Simulation summary

## hydroxylated wurtzite ZnO(10$\bar{1}$0) with 3.0 terminal OH, 3.0 bridging OH and 3.0 H$_2$O per nm², reaction O-H* + Sn(NMe2)4 → O-Sn(NMe2)3* + HNMe2 (first ligand exchange), A = 1.34 nm² per surface cell
r2SCAN+rVV10 results
length of the new Sn-O bond in the product: 2.10 Å